First-principles data

Calculations on an O atom (bonded to 1 In and 3 Zn; 3.88 Å from the defect) at an O vacancy (charge +2; the missing O was bonded to 1 In, 1 Ga and 1 Zn; nearest metals Ga at 2.1 Å, Zn at 2.1 Å, In at 2.5 Å, Ga at 3.0 Å and Zn at 3.4 Å) in InGaZnO$_{4}$ in the amorphous state with HSE06 on r2SCAN geometries (remark: such values missed their lab check; a learned potential made the glass; the sign means little, as η is near 1) yield a quadrupole coupling C_Q of ¹⁷O of -2.51 MHz.